Simulation summary

Within GGA-PBEsol, BaSi2O5 (C2/m) is found to have a mean distance from the Si site to its first shell of neighbours of 1.900 Å.
SiTe3S (Cm) was studied in rev-vdW-DF2, where its mean distance from the Si site to its first shell of neighbours equals 2.727 Å.
Within GGA-PBE, CdSiO3 (Cm) (remark: doubtful: the result may have an error that comes from the set-up or the analysis) is found to have a mean distance from the Si site to its first shell of neighbours of 1.841 Å.
Pd2Au3In2Si3 (P2/m) was studied in GGA-PBEsol, where its mean distance from the Si site to its first shell of neighbours equals 2.782 Å.
Within GGA-PBE, SiC (Pm) is found to have a mean distance from the Si site to its first shell of neighbours of 2.007 Å.